Calculated properties

Task: estimate the LAK on r²SCAN geometries result for an In atom (neighbours O at 2.07, 2.10, 2.14, 2.19 and 2.27 Å; nearest metal Zn at 3.02 Å; 4.21 Å from the defect) at an O vacancy (charge +1; the missing O was bonded to 1 In, 1 Ga and 1 Zn; nearest metals In at 1.8 Å, Ga at 2.2 Å, Zn at 2.2 Å, Zn at 2.8 Å and Ga at 3.0 Å) in amorphous InGaZnO4 cooled from the melt at 3 K/ps (remark: not checked against measurements; a learned potential made the glass; it may ionize in a larger cell; the isotropic part lacks core polarization; this form is never the stable one in HSE06).
Answer: isotropic ¹¹⁵In hyperfine coupling 123 MHz, principal ¹¹⁵In hyperfine value (smallest in size) 122 MHz, principal ¹¹⁵In hyperfine value (middle in size) 122 MHz and principal ¹¹⁵In hyperfine value (largest in size) 125 MHz